formula  case  functional  remark  result
Ge substituting for Ga near the SiO2/GaN interfaces on both polar faces  in the GaN, 3.2 Å away from interface 1 with SiO2, gallium face (0001)  hybrid DFT (HSE06)  one site in one model; shallow levels aren't counted  stable defect charge at EF − EV = 0, with EV that of GaN 1 e; stable charge state for the Fermi level at the GaN conduction band minimum 0.00 e
layer of (100)-oriented o-Hf0.5Zr0.5O2 with an amorphous SiO2 underlayer  O vacancy with added N (charge +3; spin moment 2 μB; 0.1 Å into the orthorhombic Hf0.5Zr0.5O2 from the interface; nearest its centre are N at 0.0 Å, O at 1.2 Å and Hf at 2.2 Å) in a stack  PBEsol on HSE06 geometries  atoms' shifts narrowly missed their lab check; one small model of the interface; the alloy is an ordered stand-in; includes a wider rearrangement of the stack; atoms move off their sites  initial-state shift in the 1s binding energy of one oxygen atom caused by the defect centered 1.2 Å away 3.77 eV; initial-state shift in the 4f binding energy of one hafnium atom caused by the defect centered 2.2 Å away 0.75 eV; initial-state shift in the 3d binding energy of one zirconium atom caused by the defect centered 2.5 Å away 0.80 eV; initial-state shift in the 1s binding energy of one oxygen atom caused by the defect centered 2.6 Å away 0.90 eV; initial-state shift in the 1s binding energy of one oxygen atom caused by the defect centered 2.7 Å away 0.80 eV; initial-state shift in the 1s binding energy of one oxygen atom caused by the defect centered 2.8 Å away 1.41 eV
amorphous InGaZnO_x (In/Ga/Zn molar ratio 4/1/1)  In atom (bonded to 6 O at 2.06 to 2.48 Å), pristine, quenched model 6  HSE06 on r2SCAN geometries  such values missed their lab check, which had only other elements; a learned potential made the glass; the sign means little, as η is near 1  ¹¹⁵In quadrupole coupling C_Q (eQV_zz/h) -220 MHz
*CH2N → *HCN + *H on the Co/Si-terminated CoSi2(110) facet  -  RPBE//rev-vdW-DF2  -  activation energy from the adsorbed reactant 1.18 eV